DFT results

## gas-phase abstraction from IrH(PF$_3$)$_4$ by NH$_2$ to form Ir(PF$_3$)$_4$ and NH$_3$
PW6B95-D3(BJ)//ωB97X-D3(BJ) results
remark: the same calculation in ωB97M-V missed its lab check on activation energies; strong spin-orbit coupling is left out
ΔH‡ (298 K, doublet path, vs. separated reactants): -9.4 kJ/mol

## protolysis of Rh(EtCp)(CO)2 with CH$_3$OH in the gas phase, yielding Rh(CH$_3$O)(CO)$_2$ + EtCpH, EtCpH: 1-ethylcyclopentadiene
PBE0-D3(BJ)//ωB97X-D3(BJ) results
remark: the same calculation in ωB97M-V missed its lab check on activation energies; the saddle lies below the separated products
ΔH‡(298 K) relative to separated reactants on the singlet surface: 90.8 kJ/mol

## ligand-exchange pathway from SiHCl(CH$_3$)$_2$ + SiH$_4$ to SiH$_2$ClCH$_3$ + SiH$_3$CH$_3$ in the gas phase
PBE0-D3(BJ)//ωB97X-D3(BJ) results
remark: not checked against measurements
ΔH‡(298 K) relative to separated reactants on the singlet surface: 254.1 kJ/mol

## gas-phase abstraction Rh(EtCp)(chd) + CH3 → Rh(cyclo[C(CHCH3)CHCHCHCH])(chd) + CH4, chd: 1,3-cyclohexadiene
r2SCAN-D4//ωB97X-D3(BJ) results
remark: the same calculation in ωB97M-V missed its lab check on activation energies
ΔH‡ (298 K, doublet path, vs. separated reactants): 17.7 kJ/mol

## ligand-exchange pathway from SiF$_4$ + GeH$_4$ to SiHF$_3$ + GeH$_3$F in the gas phase
ωB97M-V//ωB97X-D3(BJ) results
remark: not checked against measurements
ΔH‡(298 K) relative to separated reactants on the singlet surface: 188.8 kJ/mol

## the gas-phase protolysis In(CH3)2I + HI → In(CH3)I2 + CH4
PW6B95-D3(BJ)//ωB97X-D3(BJ) results
remark: the same calculation in ωB97M-V missed its lab check on activation energies
ΔH‡(298 K) relative to separated reactants on the singlet surface: 29.4 kJ/mol

## gas-phase protolysis YCp3 + HCl → YCp2Cl + CpH
PBE0-D3(BJ)//ωB97X-D3(BJ) results
remark: the same calculation in ωB97M-V missed its lab check on activation energies
ΔH‡(298 K) relative to separated reactants on the singlet surface: -20.9 kJ/mol

## gas-phase abstraction Ti(CH3CH(CH3)O)4 + CH3 → Ti(CH3CH(CH3)O)3(CH3C(CH3)O) + CH4
ωB97M-V//ωB97X-D3(BJ) results
remark: this method missed its lab check on activation energies
ΔH‡ (298 K, doublet path, vs. separated reactants): 26.8 kJ/mol

## the gas-phase protolysis Hf(OH)3F + H2O → Hf(OH)4 + HF
r2SCAN-D4//ωB97X-D3(BJ) results
remark: the same calculation in ωB97M-V missed its lab check on activation energies; the saddle lies below the separated products
ΔH‡(298 K) relative to separated reactants on the singlet surface: 2.5 kJ/mol

## gas-phase abstraction Co(EtCp)2 + CH3 → Co(cyclo[C(CHCH3)CHCHCHCH])(EtCp) + CH4
r2SCAN-D4//ωB97X-D3(BJ) results
remark: the same calculation in ωB97M-V missed its lab check on activation energies
Δ‡H at 298 K (triplet PES, referenced to separated reactants): 10.3 kJ/mol

## gas-phase reaction SiHCl(CH$_3$)$_2$ + HCl → SiHCl$_2$CH$_3$ + CH$_4$
PBE0-D3(BJ)//ωB97X-D3(BJ) results
remark: the same calculation in ωB97M-V missed its lab check on activation energies
ΔH‡(298 K) relative to separated reactants on the singlet surface: 136.6 kJ/mol

## protolysis reaction Ti(CH$_3$)Cl$_3$(g) + HN(CH$_3$)$_2$(g) → Ti(N(CH$_3$)$_2$)(CH$_3$)Cl$_2$(g) + HCl(g)
ωB97M-V//ωB97X-D3(BJ) results
remark: this method missed its lab check on activation energies
ΔH‡(298 K) relative to separated reactants on the singlet surface: 53.7 kJ/mol